Calculated properties

When germanium incorporated on the antimony sublattice in KMgSbCl₆ (P312) (16.7% Ge) is calculated with r2SCAN+rVV10, the calculated largest energy gap near the Fermi level is 2.393 eV and the calculated HOMO-LUMO energy gap ΔEHL is 0.523 eV. We ran r²SCAN on scandium incorporated on the germanium sublattice in A15 niobium-germanium (Pm-3n) (1 in 8) and found that its lattice parameter a is 5.167 angstrom, its average distance from the impurity site to the 12 nearest atoms is 2.951 angstrom and its change in average atomic volume is 1.187 %.